Simulation summary

| Compound | Case | Method | Remark | Stable charge with the Fermi level at the VBM of Si0.5Ge0.5 [e] | Stable charge with the Fermi level at the CBM of Si0.5Ge0.5 [e] |
|---|---|---|---|---|---|
| single germanium vacancy near the boundary between SiO2 and (001) Si0.5Ge0.5 pseudomorphically strained to silicon | 3.7 Å into Si0.5Ge0.5 from interface 1, local environment 1 Ge + 3 Si | r²SCAN | one site in one model; shallow levels aren't counted | 0.00 | -1 |